DFT results

β-Ga2O3, F atom occupying an O lattice site (FO), O site with CN = 3, q = +1, Cs defect geometry
functional: RPBE at r2SCAN's lattice
bond length F-Ga (the shortest at the defect): 1.952 Å

non-crystalline InGaZnO4 carrying 6.9 OH per nm² of surface, F atom (bonded to Ga of the surface; accepting an H bond from O) of reacted HF (split into F (on Ga) and H (on O)), coverage = 0.86/nm2
functional: r2SCAN+rVV10
remark: one small patch, and a learned potential made the glass; the surface is metastable, as it has a lower form; other products may be lower
bond length F-Ga (to the surface): 1.80 Å
hydrogen-bond length from H to its acceptor (accepted from O): 1.82 Å
height above the adsorbate-free surface's top heavy atom: 0.5 Å